the RPA on formation and cohesion (on r²SCAN's orbitals) gives Si(SeO3)2 (P63mc) an ACFDT-RPA formation energy of -1.32 eV per atom and a RPA cohesive energy of 3.98 eV per atom. r2SCAN meta-GGA predicts that Ta3Mo3C (Cm) has a formation energy of -0.32 eV per atom. HSE06 hybrid DFT predicts that TiMnB4 (Pbam) has a theoretical band-gap energy of 0.00 eV. r²SCAN+rVV10 predicts that Th3IrH4O4 (P4/mmm) has a ρ of 11.10 g/cm^3, an E_hull (compound itself excluded from the hull) of 29 meV/atom, an E_coh of 6.31 eV per atom and a density of states at the Fermi level of 0.24 per eV per atom. HSE06 with spin-orbit coupling predicts that ZnGeSb2 (P21/m) has an energy gap E_g from HSE06 with spin-orbit interaction of 0.05 eV and an E_inv (HSE06, negative for inverted bands) of 0.23 eV. r2SCAN meta-GGA predicts that Zr3Ti3Cr6Ge5Si (P-62m) has a maximum on-site magnetic moment of 2.34 μ_B, a magnetic polarization J of 0.45 T, a Fermi-level spin polarization magnitude of 13 % and an energy gain of the FM state over the most stable alternative spin configuration of 109 meV per magnetic atom. r²SCAN+U predicts that Ti2RuO5 (Pmn21) has a net magnetization of 0.01 μB/atom. r2SCAN meta-GGA predicts that the (40-1) face of Mn5PdPt4 (C2/m) has a specific surface energy of 2.07 J/m². r²SCAN+rVV10 predicts that LiGeTe2 (P2/m) has a B_0 of 28 GPa. r²SCAN+D4 predicts that the (20-1) surface of Nb2O3I4 (C2/c) has a specific surface energy of 0.17 J/m². r2SCAN meta-GGA predicts that LiPbNdIrO6 (P21) has a ρ of 8.72 g/cm^3 and an E_hull (compound itself excluded from the hull) of 18 meV/atom. r2SCAN meta-GGA gives CsCN (R3m) a B_0 of 16 GPa. r²SCAN+rVV10 gives La2Pd2S5 (P42/m) a theoretical band-gap energy of 1.17 eV. r²SCAN+rVV10 predicts that the (40-1) surface of CsEuYF7 (Cm) (remark: may be polar) has a specific surface energy of 0.54 J/m². r²SCAN+rVV10 gives Sn(NO3)2 (P-3m1) a net magnetization of 0.00 μB/atom. r2SCAN meta-GGA gives CaGe2As2 (R-3m) a formation energy of -0.47 eV per atom.